Simulation summary

1. Mn8Co (space group I4/mmm), (101) surface plane, 9.4 Å film: SevenNet-0 (machine-learned potential) surface energy γ 2.3 J/m2
2. Ca2Co3O8 (space group C2/m), F_O defect (site 1 of 3), 1 in 16: DFT (r2SCAN) substitution energy -1.3 eV
3. orthorhombic BaSiO3, (001) surface plane, 18.7 Å film: DFT (r2SCAN) surface energy γ 0.5 J/m2
4. ZnGeTe (space group P3m1): DFT-PBEsol cell length a 3.967 Å, cell length c 4.807 Å, mass per unit volume 6.731 g/cc, average distance from each atom to its closest neighbor 2.717 Å, average distance from Te to its 6 nearest neighbors 2.867 Å
5. Li2SrAsH (space group Cmcm), (100) surface, 6.3 Å film: hybrid DFT (HSE06) slab thickness d between the centres of the outermost atoms 4.443 Å, min. internuclear distance 1.805 Å
6. Ta7NbN4 (space group P3m1), neutral Ta interstitial, 48-atom cell, from the pure elements: PET-OMat-S (machine-learned potential) ΔEf 8.9 eV
7. Mg7In2 (space group P-31m), (11-20) surface plane, 11.0 Å film: DFT (r2SCAN) calculated band gap 0.0 eV
8. Nb2Ni7 (space group C2/m): SevenNet-l3i5 (machine-learned potential) ΔEf -0.3 eV/atom
9. MgScHf (space group P4/nmm), (100) surface plane, 9.5 Å film: DFT (r2SCAN) calculated band gap 0.0 eV
10. TiMo3S2Te6 (space group P3m1), Bi_Te defect (site 1 of 6), 1 in 24: r²SCAN+rVV10 cell length a 3.459 Å, cell length c 27.63 Å, average bond length at the dopant site (3 nearest neighbors) 2.992 Å, relative change in mean atomic volume -0.213 %
11. Ti4ZnN2 (space group Cmcm), Va_Ti× defect (4-fold site), 42-atom cell, from the pure elements: DFT (LDA) (remark: doubtful: it includes the strain energy of another functional's geometry) ΔEf 5.3 eV
12. CaMnSb2 (space group P4/nmm), (101) surface plane, 4.0 Å film: DFT-PBEsol (remark: not the ground state) work function 4.1 eV
13. Ta4Nb2Mo (space group Cmmm): HSE12s+SOC calculated band gap 0.0 eV
14. CaNb2IrPt (space group Fmm2): DFT (r2SCAN) (remark: doubtful: the cell and its end members may not have kept one structure) mixing energy relative to CaNb2Ir2 and CaNb2Pt2 in the I4/mmm structure -2.670 meV per atom
15. HfTiS2Se2 (space group P2/m), sheet, 1 layer: r²SCAN+D3(BJ) cleavage energy Ecl 0.4 J/m2
16. Li2TlCl3, (010)-oriented film, about 8 Å thick (on the ordered crystal's own axes): hybrid DFT (HSE06) calculated band gap 4.3 eV
17. Fe4Co3NiB4 (space group Amm2), Mo substituting for Fe (site 2 of 3), 1 in 12: HISS D(E) averaged from about 0.4 eV below to about 0.4 eV above EF 0.224 states/eV per atom, spin polarization near EF -10.80 %, total spin moment per cell 47.89 μB, highest spin magnetic moment among all atomic sites 3.190 μB
18. CdGa4O7 (space group C2/c), neutral Ga vacancy (site 2 of 2), 24-atom cell: SCAN+rVV10 total spin moment per cell 3 μB, highest spin magnetic moment among all atomic sites 0.737 μB
19. BaMg2P2 (space group I4/mmm), Va_Ba× defect, 45-atom cell: hybrid DFT (HSE06) calculated max. energy gap near EF 1.180 eV
20. two-layer pseudowollastonite (CaSiO3), Sc_Ca defect (site 1 of 2), 1 in 6: hybrid DFT (HSE06) calculated max. energy gap near EF 5.414 eV, calculated HOMO-LUMO gap 1.056 eV, total spin moment per cell 1 μB, highest spin magnetic moment among all atomic sites 0.625 μB
21. GaAs (space group P4_2/mnm), (100) surface plane, 6.9 Å film: r²SCAN+D3(BJ) ionization energy 5.3 eV; vs experimental value: GaAs (F-43m): ionisation energy = 5.66 eV (single crystal, (100) face, S-passivated surface, not clean, UPS)
22. InBi (space group P4/nmm), (101) surface plane, 3.5 Å film: DFT (r2SCAN) calculated band gap 0.0 eV
23. Ba3TaNbTiO9 (space group P3m1): SG4 D(E) averaged from about 0.4 eV below to about 0.4 eV above EF 0.233 states/eV per atom, mixing energy relative to Ba3Ta2TiO9 and Ba3Nb2TiO9 in the P-3m1 structure -2.425 meV per atom
24. cation-ordered rocksalt Li3NbO4, P_O defect (next to 3 Li and 3 Nb), 1 in 16: hybrid DFT (HSE06) cell length a 8.578 Å, average bond length at the dopant site (6 nearest neighbors) 2.441 Å, relative change in mean atomic volume 7.069 %